{"compound": "film of tetragonal FePt(001) on cubic ZnAl₂O₄(110), coincidence cell 2", "method": "r2SCAN+rVV10", "minimum distance across the interface d_min [Å]": 2.05, "interfacial dipole energy [eV]": 0.252}
{"compound": "film of cubic ScPt₃(111) on orthorhombic AlGaN₂(100) [wurtzite (11-20)]", "method": "r2SCAN+rVV10", "minimum distance across the interface d_min [Å]": 2.14, "interfacial dipole energy [eV]": 0.450}